First-principles data

Within PBEsol, Si: silicon with 3 B added and 2 Si removed, in charge state −1, structure 9ba1fc is found to have a ΔE vs. initial structure of -1.05 eV.
Within PBEsol, HfO2: monoclinic HfO2 with 1 Al and 1 N added, and 1 Hf and 2 O removed, in charge state −2, structure 9db494 is found to have a ΔE vs. initial structure of -0.30 eV.